Calculated properties

[DFT (r2SCAN)] tetragonal YTiNi in P4/nmm, No. 129, Sb interstitial defect (remark: with one Ni atom pushed out of its site, with the framework broken): interstitial antimony binding energy = 0.22 eV